{"formula": "orthorhombic Nb2WMo4", "sg": "#42", "case": "(100) surface, thickness t = 7.9 Å", "xc": "r2SCAN", "surface energy γ [J m-2]": 3.3}
{"formula": "tetragonal Rb4OBr2", "sg": "#139", "case": "(100) surface, thickness t = 10.8 Å", "xc": "PBEsol+D3", "remark": "doubtful: it includes the strain energy of another functional's geometry", "surface energy γ [J m-2]": 0.3}
{"formula": "rhombohedral Mg2CdZn2Se5", "sg": "#160", "case": "(11-20) surface, thickness t = 6.2 Å", "xc": "PBEsol", "surface energy γ [J m-2]": 0.4}
{"formula": "orthorhombic KNa2P", "sg": "#59", "case": "(010) surface, thickness t = 12.8 Å", "xc": "HSE12", "remark": "doubtful: it includes the strain energy of another functional's geometry", "surface energy γ [J m-2]": 0.3}